{"formula": "InGaZnO4 in a low-density amorphous state at 4.75 g/cm³", "case": "O atom (bonded to 1 In, 1 Ga and 1 Zn; 3.18 Å from the defect) at interstitial H (charge -1; as H on metal; nearest metals In at 1.7 Å, Zn at 2.8 Å, Ga at 3.6 Å and Ga at 3.8 Å)", "xc": "r²SCAN", "remark": "such values missed their lab check; a learned potential made the glass; usually not the lowest form at this charge", "oxygen-17 quadrupolar coupling C_Q [MHz]": 5.31, "EFG asymmetry parameter η": 0.34}